First-principles data

| crystal | space group | case | functional | remark | result |
|---|---|---|---|---|---|
| 4H-carborundum | P6_3mc | complex of a missing C atom and F at the C position, 4H polytype, charge +3, on the C site with 4 Si at 1.89 Å and the C site with 4 Si at 1.88 to 1.90 Å, atom: C with 4 Si at 1.84 to 1.92 Å, 3.0 Å from the defect | r2SCAN ΔSCF | such values missed their lab check | C 1s core-level shift relative to the same site in the perfect crystal 1.43 eV; C 1s XPS chemical shift vs. the mean of all carbon sites in the defect-free crystal 1.40 eV; initial-state contribution to the C 1s core-level shift relative to the same site in the perfect crystal 1.50 eV; core-hole screening component of the carbon 1s XPS chemical shift vs. the same crystallographic site in the defect-free crystal -0.07 eV |
| decomposition of adsorbed CO2 to adsorbed CO and adsorbed O on the silicon-terminated (10-11) face of hexagonal MoSi2 | - | - | harmonic transition-state theory on optB88-vdW//rev-vdW-DF2 | the same calculation in rev-vdW-DF2 missed its lab check on barriers | log10 kf(200 °C) in s⁻¹ 11.6; log10 kf(300 °C) in s⁻¹ 12.1; log10 kf(400 °C) in s⁻¹ 12.4; log10 of the reverse rate coefficient in s⁻¹ per surface site at 300 °C, for unit coverages of the reacting species 1.2; log10 γ at 300 °C, γ = reaction probability per gas-surface collision -0.2 |
| amorphous InGaZnO4 of low density (5.53 g/cm³) | - | In atom (bonded to 5 O; 3.22 Å from the defect) at an O vacancy holding one H (charge -1; as H on metal; the missing O was bonded to 1 Ga and 3 Zn; nearest metals Zn at 2.0 Å, Ga at 2.2 Å, Zn at 2.5 Å, Zn at 2.5 Å and Zn at 2.7 Å) | r²SCAN | not checked against measurements; a learned potential made the glass; it may ionize in a larger cell; metals trap two of the electrons, and in HSE06 such forms are almost never as stable as charge +1; without the cell's charged background, about 0.2 eV higher per unit of positive charge; with the core hole its sign may differ | initial-state In 1s core-level shift (CLS) from the mean In binding energy in the defect-free film 0.11 eV; defect-induced initial-state shift in the In 1s binding energy of the same atom 0.16 eV |
| amorphous Ga2O3 network | - | reaction Ga-O + H2O → Ga-OH + H-O of one molecule with one Ga-O bond, attack at the Ga of one GaO4 unit, 1.84 Å bond taken as typical, leaving O shared by 3 Ga at 114° and 114° to this bond | r2SCAN+rVV10 | not checked against measurements; a learned potential made the glass; other bonds change too; the search is unsure in glasses with a metal | initial-state energy (molecule next to the bond) referenced to the free gas and the bare glass 0.35 eV |
| Hf0.75Zr0.25O2 in space group Pca2₁ (No. 29) | - | unstressed, one Hf24Zr8O64 SQS, +P to −P along the lowest unconstrained path located, 32 f.u. switched | r2SCAN+rVV10 | - | volume per cation at the transition state 33.02 Å³; calculated band gap (at the transition state) 4.76 eV |
| reaction Ru(dmbd)(CO)2* → Ru(dmbd)(CO)* + CO* on Ru(10-15) | - | dmbd: 2,3-dimethylbutadiene | harmonic transition-state theory on r2SCAN+rVV10//rev-vdW-DF2 | the same calculation in rev-vdW-DF2 missed its lab check on barriers; the barrier may be far too high, as the path may not begin at the reactant's lowest pose; the path may not begin at the reactant's pose | log10 of the reverse rate coefficient in s⁻¹ per surface site at 300 °C, for unit coverages of the reacting species 6.8 |
| one He atom on free-standing monolayer 1H-WSe2 with two Se vacancies, one in each face and as close as they can be | - | translocation transition state | r2SCAN+rVV10 | bonds of the sheet break open | energy cost of deforming the sheet 1.59 eV; total m_spin 0.00 μB |
| tetragonal hafnium dioxide | - | Y at the Hf position | DD-RSH-CAM | this charge state isn't settled | shortest Y–O separation, defect charge +1 2.17 Å; Δr(Y) from the lattice site, q = +1 0.08 Å; shortest Y–O separation, defect charge -1 2.22 Å; Δr(Y) from the lattice site, q = -1 0.01 Å |